Computed values

ScHf4C5 [R-3m] / r2SCAN meta-GGA / ρ<sub>calc</sub>: 10.84 g/cm^3 / formation energy with respect to competing phases: 44 meV atom⁻¹ / E<sub>coh</sub>: 7.70 eV/atom / DOS at the Fermi level: 0.27 per eV per atom
tetragonal Pb<sub>2</sub>CdBeAs<sub>4</sub> [No. 121] / r²SCAN+rVV10 / ρ<sub>calc</sub>: 6.66 g/cm^3 / formation energy with respect to competing phases: 117 meV atom⁻¹ / E<sub>coh</sub>: 3.01 eV/atom / DOS at the Fermi level: 0.05 per eV per atom
monoclinic Fe<sub>4</sub>GdBaO<sub>7</sub> [No. 4] / r²SCAN+U / ρ<sub>calc</sub>: 5.62 g/cm^3 / formation energy with respect to competing phases: 55 meV atom⁻¹
tetragonal Cd<sub>2</sub>MnBa<sub>2</sub>As<sub>2</sub>O<sub>2</sub> [No. 139] / r2SCAN meta-GGA / ρ<sub>calc</sub>: 6.46 g/cm^3 / formation energy with respect to competing phases: 32 meV atom⁻¹ / E<sub>coh</sub>: 3.82 eV/atom
orthorhombic La<sub>3</sub>SrTe<sub>4</sub> [No. 65] / GGA-PBEsol / ρ<sub>calc</sub>: 6.35 g/cm^3 / formation energy with respect to competing phases: 24 meV atom⁻¹ / DOS at the Fermi level: 0.57 per eV per atom
orthorhombic PtZrGe [No. 62] / HSEsol / ρ<sub>calc</sub>: 11.95 g/cm^3 / formation energy with respect to competing phases: -204 meV atom⁻¹
A15 IrV<sub>3</sub> / r2SCAN meta-GGA / ρ<sub>calc</sub>: 10.65 g/cm^3 / formation energy with respect to competing phases: -146 meV atom⁻¹ / E<sub>coh</sub>: 5.85 eV/atom / DOS at the Fermi level: 0.45 per eV per atom
Ti5FeSb2 [I4/mcm] / r2SCAN meta-GGA / ρ<sub>calc</sub>: 6.43 g/cm^3 / formation energy with respect to competing phases: 31 meV atom⁻¹ / E<sub>coh</sub>: 4.59 eV/atom / DOS at the Fermi level: 0.92 per eV per atom